r²SCAN+U gives Sr3NiO5 (space group P4/mmm) a volume of 14 Å³/atom.

HSE06 gives TlMg2OsO6 (space group P1) a volume of 12 Å³/atom.

r²SCAN+U gives SrGdMnGeO6 (space group P2_1) a volume of 11 Å³/atom.

r²SCAN+rVV10 gives LaVP2 (space group Pcca) a volume of 20 Å³/atom.

r2SCAN gives Ta2ON2 (space group Pca2_1) a volume of 11 Å³/atom.

r²SCAN+rVV10 gives SiSe3 (space group P-1) a volume of 28 Å³/atom.

r2SCAN gives Zr2CrAg (space group I4/mmm) a volume of 20 Å³/atom.

r2SCAN predicts that V3In2Sn5 (space group Pmc2_1) has a volume of 22 Å³/atom.